DFT results

| Formula | Space group | System | Theory | Result |
|---|---|---|---|---|
| Al (aluminum) | #225 | defect pair of interstitial nitrogen and off-center fluorine substituting for aluminum, supercell of 108 sites, pair distance 2.74 Å, 1 shared host neighbour, F with 3 and N with 4 neighbouring Al | r²SCAN | change in the relaxation volume on pairing 1.1 Å³; largest displacement of a host atom 0.31 Å; Bader charge of F -1.03 e; shortest F-Al distance 1.90 Å; displacement of F off the lattice site 1.68 Å; Bader charge of N -2.46 e |
| Cu (copper) | #225 | substitutional-interstitial Mo-B pair (Mo on the Cu site), 108-site cell, d_pair = 2.29 Å, 3 host neighbors in common, CN(B–Cu) = 6 | r²SCAN | change in the relaxation volume on pairing -0.2 Å³; largest displacement of a host atom 0.41 Å; Bader charge of Mo 0.68 e; shortest Mo-Cu distance 2.59 Å; displacement of Mo off the lattice site 0.27 Å; Bader charge of B -0.34 e |
| CuAl2 (copper dialuminide) | #140 | interstitial-interstitial C–N complex, structure: θ phase, supercell: 96 sites, pair distance: 4.95 Å, shared host neighbours: none, C coordination: 4 Al, N coordination: 4 Al | r²SCAN | change in the relaxation volume on pairing 0.4 Å³; largest displacement of a host atom 0.20 Å; shortest C-Al distance 1.95 Å; shortest N-Al distance 1.88 Å |
| Ag | Fm-3m | In-Pt pair (In on Ag's site and Pt on Ag's site), 108-site supercell, 5.03 Å apart, on lattice sites 5.03 Å apart, sharing 2 host neighbours | r²SCAN | change in the relaxation volume on pairing 0.4 Å³; largest displacement of a host atom 0.04 Å; Bader charge of In 0.47 e; shortest In-Ag distance 2.92 Å; displacement of In off the lattice site 0.01 Å; Bader charge of Pt -0.52 e |